Crystal & Method & Remark & Result \\
\hline
amorphous (SiO2)0.714(B2O3)0.19(ZrO2)0.095 & r2SCAN+rVV10 & a learned potential made the glass & k_min(300 K) in the Cahill-Pohl model 0.88 W m-1 K-1; Cahill–Pohl κ_min in the high-temperature limit 0.97 W m-1 K-1; longitudinal speed of sound 4.75 km s⁻¹; transverse elastic wave velocity 2.78 km s⁻¹ \\
amorphous Ge25Te27S48 (at.%) & r2SCAN+rVV10 & a learned potential made the glass & density ρ 3.65 g/cm3 \\
amorphous As16Se78Te6 & r2SCAN+rVV10 & a learned potential made the glass & isochoric specific heat capacity from harmonic phonons at 100 K 0.224 J/g·K; isochoric specific heat capacity from harmonic phonons at 150 K 0.261 J/g·K; isochoric specific heat capacity from harmonic phonons at 200 K 0.279 J/g·K; isochoric specific heat capacity from harmonic phonons at 250 K 0.288 J/g·K; isochoric specific heat capacity from harmonic phonons at 300 K 0.293 J/g·K; isochoric specific heat capacity from harmonic phonons at 400 K 0.299 J/g·K \\
amorphous Ge8Si16Se26.6S49.4 (at.%) & a learned potential & - & density ρ 2.458 g/cm3; atomic number density 31.399 atoms/nm³; average coordination number 2.492 \\